## the reaction HCOOH* → CHOH* + O* on Mo(321) precovered with 9.0 CO per nm², 1.11 nm² cell
harmonic transition-state theory on optB88-vdW//rev-vdW-DF2 results
remark: the same calculation in rev-vdW-DF2 missed its lab check on clean surfaces' barriers; the layer has a lower arrangement that the search missed; the barrier may be too high, as the path starts above the reactants' lowest state; the layer rearranges into a higher form than its reference, and a lower one may exist; the search may have missed a lower arrangement of the layer; any barrier to entering the layer is left out
log10 of the unblocked reaction probability per gas-surface encounter at 300 °C (no blocking by the layer): 0.0

## H2O* → OH* + H* on Ru(0001) at a p-cymene precoverage of 0.6 nm⁻², 1.59 nm² cell, cymene: p-cymene
harmonic transition-state theory on RPBE//rev-vdW-DF2 results
remark: any barrier to entering the layer is left out
log10 of the unblocked reaction probability per gas-surface encounter at 300 °C (no blocking by the layer): -7.3

## Ir(CH2CHCH2)3(a) → Ir(CH2CHCH2)2(a) + CH2CHCH2(a) on oxygen-precovered iridium (111) at 5.0 O nm⁻², simulation cell of 1.61 nm² in the surface plane
harmonic transition-state theory on r2SCAN+rVV10//rev-vdW-DF2 results
remark: the same calculation in rev-vdW-DF2 missed its lab check on clean surfaces' barriers; any barrier to entering the layer is left out; DFT didn't follow the whole path; may be too fast, as any rise to the separated fragments isn't counted
log10 of the unblocked reaction probability per gas-surface encounter at 300 °C (no blocking by the layer): 0.0